[RPBE//PBE0-D3(BJ)] gas-phase reaction AlH(CH3)F → Al(CH3) + HF (remark: not checked against measurements): heat of reaction, ΔH, at 298 K = 274.4 kJ/mol
[rev-vdW-DF2//PBE0-D3(BJ)] gas-phase reaction Rh(EtCp)(chd) → Rh(cyclo[CH2CHCHCHCHCH]) + EtCpH, EtCpH: 1-ethylcyclopentadiene, chd: 1,3-cyclohexadiene (remark: not checked against measurements; a ground state's spin is unsure): heat of reaction, ΔH, at 298 K = 340.1 kJ/mol
[ωB97M-V//ωB97X-D3(BJ)] gas-phase abstraction pathway from SiH3I + H to SiH3 + HI: reaction enthalpy ΔHr (298 K) = 16.8 kJ/mol, Gibbs free energy of reaction at 100 °C and 1 bar = 2.5 kJ/mol, Gibbs free energy of reaction at 200 °C and 1 bar = -1.1 kJ/mol, Gibbs free energy of reaction at 300 °C and 1 bar = -4.4 kJ/mol, Gibbs free energy of reaction at 400 °C and 1 bar = -7.6 kJ/mol
[r2SCAN-D4//PBE0-D3(BJ)] gas-phase reaction TaEt5 + HF → TaEt4F + C2H6: ΔrH(298 K) = -230.0 kJ/mol
[ωB97M(2)//PBE0-D3(BJ)] gas-phase reaction Sn(tBu)4 → SnH(tBu)3 + Me2C=CH2 (remark: not checked against measurements): ΔrH(298 K) = 79.8 kJ/mol
[PW6B95-D3(BJ)//ωB97X-D3(BJ)] gas-phase reaction Hf(MeCp)2(CH3)2 + cyclo[OSiH2OSiH2OSiH2] → Hf(OSiH2OSiH2OSiH2CH3)(MeCp)2(CH3), second reactant: a molecular model of a siloxane ring of three Si; surface modeled: silica (remark: not checked against measurements): reaction enthalpy ΔHr (298 K) = -115.7 kJ/mol
[PBE0-D3(BJ)] the gas-phase reaction AlMeCl2 + H2O → AlCl2(OH) + CH4 (remark: not checked against measurements): ΔrH(298 K) = -114.9 kJ/mol, molar reaction entropy Δ_rS_m at 298 K and 1 bar = -13 J/(mol K)
[PW6B95-D3(BJ)//ωB97X-D3(BJ)] gas-phase reaction MoOF4 + SiH(OSiH3)3 → MoO(Si(OSiH3)3)F3 + HF, second reactant: a molecular model of a hydride; surface modeled: silica (remark: not checked against measurements): reaction enthalpy ΔHr (298 K) = 76.8 kJ/mol